Calculated properties

Q: What does r2SCAN give for a $\mathrm{Zn_{Si}}$ center in eulytine (Bi$_{4}$Si$_{3}$O$_{12}$) (site fraction 1/6)?
A: The total magnetization of the cell is 2 Bohr magnetons and the max. atomic spin moment m$_{s}$ is 0.151 Bohr magnetons.

Q: What does r2SCAN give for a neutral $\mathrm{Cu_{i}}$ center in cesium copper zinc selenide (CsCuZnSe$_{2}$) (Cmme, no. 67) (30-atom host supercell, chemical potentials taken from the elemental phases)?
A: The energy of formation is 2.0 eV.

Task: estimate the PBEsol result for the (100) face of Co-Pt-Cu compound CoPt$_{2}$Cu$_{4}$ (Immm, no. 71) (4.0 Å thin film).
Answer: workfunction 4.9 eV

Task: estimate the PET-MAD-S 1.6 (machine-learned potential) result for the Li-Ag-Cu compound Li$_{4}$AgCu (Amm2, no. 38).
Answer: cell volume per atom 15 Å3/atom

Task: estimate the MVS result for the (0001) face of Mn-Ir-Al compound MnIr$_{2}$Al$_{4}$ (R-3m, no. 166) (6.7 Å thin film).
Answer: electronic DOS in a window of about ±0.2 eV centered on the Fermi energy 0.464 states/eV per atom, spin polarisation in the vicinity of the Fermi level -55.38 % and max. atomic spin moment m$_{s}$ 3.639 Bohr magnetons

Task: estimate the PET-MAD-S 1.6 (machine-learned potential) result for Zn$_{2}$GaPN$_{4}$ (I-4, no. 82).
Answer: bulk elastic modulus 189 GPa

Q: What does PBEsol give for yttrium scandium aluminum nitride (Y$_{2}$Sc$_{2}$AlN$_{5}$) (C2/m, no. 12)?
A: The θ$_{D}$ from elastic constants is 719.2 K.

Q: What does HSE06 give for a neutral S vacancy in PtS2 (Fd-3m) (24-atom cell, S-rich)?
A: The energy of formation is 2.1 eV.

Task: estimate the PBEsol result for the (110) surface of AgCu9 (P4/mmm) (7.3 Å film).
Answer: specific surface energy 1.7 J/m^2

Task: estimate the r2SCAN result for the (11-20) face of Ag-Ga-Al compound Ag$_{2}$GaAl$_{4}$ (R-3m, no. 166) (6.0 Å thin film).
Answer: workfunction 4.3 eV

Task: estimate the rMS-RPBEl result for the (110) surface of Al2CS (I-42d) (5.3 Å film).
Answer: ionization potential 5.0 eV

Task: estimate the DD-r2SCANH result for a neutral $\mathrm{Vac_{In}}$ center in scandium indium nitride (Sc$_{2}$InN$_{3}$) (P4/mmm, no. 123) (48-site supercell).
Answer: calculated energy of the lowest unoccupied state relative to the highest occupied state 0.000 eV and max. atomic spin moment m$_{s}$ 0.214 Bohr magnetons

Q: What does r2SCAN+D3(BJ) give for a $\mathrm{Sb_{Se}}$ center (site 1 of 5) in magnesium cadmium selenide (Mg$_{2}$Cd$_{3}$Se$_{5}$) (Cm, no. 8) (site fraction 1/15) (remark: doubtful: it includes the strain energy of another functional's geometry)?
A: The substitution energy E$_{sub}$ is 2.9 eV.

Task: estimate the rVV10 result for a two-dimensional crystal of In$_{2}$SeS (P6$_{3}$mc, no. 186) (number of layers: 1).
Answer: cleavage energy E$_{cl}$ 0.3 J/m^2

Q: What does r2SCAN give for In$_{4}$GaAs$_{4}$Sb (Imm2, no. 44)?
A: The a is 4.326 Å, the cell parameter along the b axis is 4.329 Å and the c-axis length is 30.52 Å.

Task: estimate the MACE-MPA-0 (machine-learned potential) result for platinum palladium telluride (PtPdTe$_{4}$) (C2/m, no. 12).
Answer: Voigt–Reuss–Hill shear modulus 24.17 GPa, VRH Young's modulus 62.55 GPa, VRH Poisson's ratio 0.294, v$_{L}$ (polycrystal) 3.082 km s⁻¹, S-wave velocity of the polycrystalline material 1.665 km s⁻¹ and θ$_{D}$ from elastic constants 187.3 K

Q: What does optPBE-vdW give for the (110) face of Hf-Zn-Ga compound HfZn$_{2}$Ga$_{2}$ (Cmcm, no. 63) (7.6 Å thin film)?
A: The workfunction is 4.2 eV.

Q: What does PET-MAD-S 1.6 (machine-learned potential) give for a neutral $\mathrm{Hg_{i}}$ center in francium mercury fluoride (Fr$_{2}$HgF$_{6}$) (Fm-3m, no. 225) (36-atom host supercell, chemical potentials taken from the elemental phases)?
A: The energy of formation is -4.9 eV.

Task: estimate the MACE-MPA-0 (machine-learned potential) result for the (11-20) face of niobium copper gallium carbide (Nb$_{4}$CuGaC$_{2}$) (P-6m2, no. 187) (7.8 Å thin film).
Answer: specific surface energy 2.0 J/m^2

Task: estimate the vdW-DF result for the (100) face of Co-Ag-Cu compound Co$_{2}$AgCu (I4/mmm, no. 139) (8.9 Å thin film) (remark: doubtful).
Answer: electronic DOS in a window of about ±0.2 eV centered on the Fermi energy 1.194 states/eV per atom and spin polarisation in the vicinity of the Fermi level -77.51 %

Task: estimate the r2SCAN result for the (100) face of Sr-Pt-Al compound Sr$_{2}$Pt$_{2}$Al$_{3}$ (C2/m, no. 12) (9.7 Å thin film).
Answer: average nearest-neighbor distance 2.658 Å, separation of the film's two opposite outermost atomic planes 8.088 Å and minimum interatomic distance 2.474 Å

Q: What does HSEsol give for the (110) face of yttrium copper silicide (YCuSi$_{3}$) (P2/m, no. 10) (8.4 Å thin film)?
A: The calculated band gap is 0.0 eV.

Q: What does LDA give for YGaO3 (R-3c)?
A: The conduction-band effective mass is 0.55 m_e.

Task: estimate the r2SCAN result for Sn substituting for Si in beta-MoSi2 (P6222) (1 in 18).
Answer: a 4.627 Å, c-axis length 6.631 Å, average distance from the dopant site to its 10 nearest neighbors 2.708 Å and per-atom volume change ΔV/V$_{0}$ 2.676 %